{"formula": "cubic boron nitride", "case": "complex formed by a S-on-N substitution and a B monovacancy (S_{N}–V_{B}), charge -1, spin 1/2, about C3v symmetry, nucleus: B with 3 N at 1.54 to 1.57 Å and 1 S at 1.84 Å, 1.84 Å from the atom with the most spin, mean of 3 alike", "xc": "r2SCAN on HSE06 geometries", "remark": "in a test radical the isotropic part was over 25% off the all-electron value", "isotropic ¹¹B hyperfine coupling a [MHz]": -3.41, "axial ¹¹B hyperfine coupling b (A∥ = a + 2b) [MHz]": 1.25}